{"compound": "a-GaZnO (Ga:Zn = 5:1)", "system": "Ga atom (neighbours O at 1.78, 1.86, 1.89 and 1.95 Å; nearest metal Zn at 3.11 Å; 4.55 Å from the defect) at an O vacancy (charge +1; the missing O was bonded to 3 Ga; nearest metals Ga at 1.5 Å, Ga at 1.7 Å, Ga at 3.0 Å, Ga at 3.2 Å and Ga at 3.6 Å)", "method": "r²SCAN", "remark": "not checked against measurements; a learned potential made the glass; this method's Ga and In couplings were 30 to 70% too small in two measured radicals; the isotropic part lacks core polarization; this form is never the stable one in HSE06", "A_iso(⁶⁹Ga) [MHz]": 26.9, "gallium-69 principal hyperfine value of least magnitude [MHz]": 24.9, "⁶⁹Ga hyperfine principal value (intermediate in magnitude) [MHz]": 25.1, "principal ⁶⁹Ga HFCC (largest in magnitude) [MHz]": 30.8}